Task: estimate the HSE12s result for a (10-10)-oriented surface of PtCu2 [P-3m1, no. 164] (t_film = 4.6 Å) (remark: doubtful: it includes the strain energy of another functional's geometry).
Answer: γ_surf 1.8 J/m2

Q: What does r2SCAN give for a (110)-oriented surface of CoPt4 [I4/m, no. 87] (t_film = 8.6 Å) (remark: doubtful: it includes the strain energy of another functional's geometry)?
A: The γ_surf is 2.2 J/m2.

Task: estimate the PBEsol+D3(BJ) result for a (010)-oriented surface of MgCd3SSe3 [Cm, no. 8] (t_film = 10.6 Å) (remark: doubtful: it includes the strain energy of another functional's geometry).
Answer: γ_surf 0.6 J/m2

Task: estimate the r2SCAN result for the (100) surface of Nb2IrSi2 [P4/mbm] (9.2 Å film).
Answer: γ_surf 2.4 J/m2

Q: What does r2SCAN+rVV10+SOC give for a (010)-oriented surface of SrTaF7 [P21/m, no. 11] (t_film = 3.6 Å)?
A: The γ_surf is 0.5 J/m2.

Q: What does r2SCAN give for a (100)-oriented surface of BaVN3 [Cmcm, no. 63] (t_film = 4.2 Å) (remark: doubtful: it includes the strain energy of another functional's geometry)?
A: The γ_surf is 1.3 J/m2.

Q: What does HSE06 give for the (001) surface of Ba2TaN3 [C2/c] (6.6 Å film)?
A: The γ_surf is 0.7 J/m2.

Task: estimate the PBEsol result for the (100) surface of K2MnI5 [I4mm] (4.2 Å film).
Answer: γ_surf 0.1 J/m2

Q: What does PBEsol give for a (001)-oriented surface of alpha-cristobalite SiO2 (t_film = 8.8 Å)?
A: The γ_surf is 2.1 J/m2.
In experiments on SiO2 (phase not stated), the mean surface energy is 0.307 J/m² (silica).

Task: estimate the HSE06 result for a (10-10)-oriented surface of InGeO3 [P-31m, no. 162] (t_film = 18.5 Å).
Answer: γ_surf 1.1 J/m2

Task: estimate the PET-MAD-S 1.6 (machine-learned potential) result for a (001)-oriented surface of CsAuSe3 [C2/c, no. 15] (t_film = 3.5 Å).
Answer: γ_surf 0.1 J/m2

Q: What does HSE06 give for a (100)-oriented surface of TaAu5 [C2/m, no. 12] (t_film = 17.9 Å) (remark: doubtful: it includes the strain energy of another functional's geometry)?
A: The γ_surf is 0.9 J/m2.

Task: estimate the PBEsol result for a (101)-oriented surface of Nb2Rh [I4/mcm, no. 140] (t_film = 4.0 Å).
Answer: γ_surf 2.5 J/m2

Q: What does PBEsol give for the (010) surface of PbSnSSe [Cm] (8.5 Å film)?
A: The γ_surf is 0.3 J/m2.

Q: What does r2SCAN give for the (001) surface of TaAuAl [P4/nmm] (8.7 Å film)?
A: The γ_surf is 1.1 J/m2.

Q: What does r2SCAN give for a (110)-oriented surface of BaMgH4 [Cmcm, no. 63] (t_film = 11.8 Å)?
A: The γ_surf is 0.6 J/m2.

Task: estimate the HISS result for a (110)-oriented surface of NbWO4 [I41md, no. 109] (t_film = 7.3 Å) (remark: doubtful: it includes the strain energy of another functional's geometry).
Answer: γ_surf 1.3 J/m2

Q: What does BLYP give for a (111)-oriented surface of Cu2P [Fm-3m, no. 225] (t_film = 6.2 Å) (remark: doubtful: it includes the strain energy of another functional's geometry)?
A: The γ_surf is 0.5 J/m2.

Q: What does PBEsol give for a (0001)-oriented surface of CdSb2 [P-3m1, no. 164] (t_film = 11.0 Å)?
A: The γ_surf is 0.9 J/m2.

Q: What does HSEsol give for a (010)-oriented surface of SnSeTe [Pnma, no. 62] (t_film = 8.1 Å) (remark: doubtful: it includes the strain energy of another functional's geometry)?
A: The γ_surf is 0.2 J/m2.

Task: estimate the PBEsol result for the (001) surface of IrIn3 [Cmcm] (8.7 Å film).
Answer: γ_surf 1.0 J/m2

Q: What does r2SCAN+D3(BJ) give for a (11-20)-oriented surface of HfTiPd4Al2 [P-6m2, no. 187] (t_film = 6.3 Å)?
A: The γ_surf is 2.2 J/m2.

Task: estimate the vdW-DF-cx result for a (010)-oriented surface of SrZnO2 [Pna21, no. 33] (t_film = 10.8 Å) (remark: doubtful: it includes the strain energy of another functional's geometry).
Answer: γ_surf 0.9 J/m2

Q: What does TM give for a (11-20)-oriented surface of InSnBi [P3m1, no. 156] (t_film = 8.5 Å) (remark: doubtful: it includes the strain energy of another functional's geometry)?
A: The γ_surf is 0.5 J/m2.

Q: What does HSE06 give for a (10-10)-oriented surface of Pd6Ge2S [P-62m, no. 189] (t_film = 6.0 Å) (remark: doubtful: it includes the strain energy of another functional's geometry)?
A: The γ_surf is 1.4 J/m2.

Task: estimate the MACE-MPA-0 (machine-learned potential) result for the (11-20) surface of Y2BiTe [R-3m] (8.7 Å film).
Answer: γ_surf 0.7 J/m2

Q: What does r2SCAN give for a (11-20)-oriented surface of HfNi2As2 [P-3m1, no. 164] (t_film = 7.9 Å)?
A: The γ_surf is 1.3 J/m2.

Task: estimate the vdW-DF-cx result for a (11-20)-oriented surface of IrCo2Ag [R-3m, no. 166] (t_film = 6.6 Å) (remark: doubtful: it includes the strain energy of another functional's geometry).
Answer: γ_surf 2.5 J/m2

Q: What does r2SCAN give for a (010)-oriented surface of CsK2Cl3 [Immm, no. 71] (t_film = 13.1 Å)?
A: The γ_surf is 0.1 J/m2.

Q: What does HSE06 give for a (100)-oriented surface of CoPtCu [I4mm, no. 107] (t_film = 6.7 Å) (remark: doubtful: it includes the strain energy of another functional's geometry)?
A: The γ_surf is 1.8 J/m2.

Q: What does BLYP give for a (11-20)-oriented surface of Ru2CoNi2Al3 [R3m, no. 160] (t_film = 8.2 Å) (remark: doubtful: it includes the strain energy of another functional's geometry)?
A: The γ_surf is 1.5 J/m2.

Task: estimate the PET-OMAD-S (machine-learned potential) result for a (100)-oriented surface of MgMo2Si2 [P4/mbm, no. 127] (t_film = 13.2 Å).
Answer: γ_surf 2.5 J/m2